SevenNet-0 (machine-learned potential) run on Zr6SiP2 (space group #189) finished: ΔH_f = -0.93 eV atom⁻¹
DFT (r2SCAN) run on RuFeLaBaO6 (space group #82) finished: ΔH_f = -2.43 eV atom⁻¹
PET-OMat-S (machine-learned potential) run on Al2PtRh (space group #123) finished: ΔH_f = -1.02 eV atom⁻¹
DFT (r2SCAN) run on InMoMg2O6 (space group #146) finished: ΔH_f = -2.39 eV atom⁻¹
N12 run on Cd2PbTe3 (space group #156) finished: ΔH_f = -0.28 eV atom⁻¹
PET-OMAD-S (machine-learned potential) run on CaNS3 (space group R-3) (remark: doubtful: it includes the strain energy of another functional's geometry) finished: ΔH_f = -0.44 eV atom⁻¹
PBEsol+D3(BJ) run on MgBi2O6 (space group P-31m) (remark: doubtful: it includes the strain energy of another functional's geometry) finished: ΔH_f = -1.29 eV atom⁻¹
DFT (r2SCAN) run on Pb4CdSe5 (space group I4/mmm) finished: ΔH_f = -0.66 eV atom⁻¹
PET-OMAD-S (machine-learned potential) run on TaZrSTe3 (space group #156) (remark: doubtful: it includes the strain energy of another functional's geometry) finished: ΔH_f = -0.73 eV atom⁻¹
DFT-PBEsol run on Sr2Ni2GeSi (space group P4mm) finished: ΔH_f = -0.52 eV atom⁻¹
PET-OMAD-S (machine-learned potential) run on Sr4GeSeCl2 (space group #10) finished: ΔH_f = -1.63 eV atom⁻¹
RPA@r²SCAN run on Ti3SbO2 (space group #164) finished: ΔH_f = -1.68 eV atom⁻¹
DFT-PBEsol run on ZnSr2AsPO8 (space group #160) finished: ΔH_f = -2.15 eV atom⁻¹
PET-OMat-S (machine-learned potential) run on Hf2Zr2Se7Te (space group Pm) (remark: doubtful: it includes the strain energy of another functional's geometry) finished: ΔH_f = -1.28 eV atom⁻¹
DFT (LDA) run on Ca2N2S (space group #15) finished: ΔH_f = -1.58 eV atom⁻¹
BEEF-vdW run on LaSb (lanthanum antimonide) (space group #194) finished: ΔH_f = -1.12 eV atom⁻¹ [experiment: LaSb (NaCl type, Fm-3m): formation enthalpy -70.8 kcal/mol]